Simulation summary

DFT-PBEsol run on SrCaAu2Sb2 [#8] (remark: doubtful: the cell and its end members may not have kept one structure) finished: formation energy referenced to the P-6m2 phases of SrAuSb and CaAuSb = 6.890 meV per atom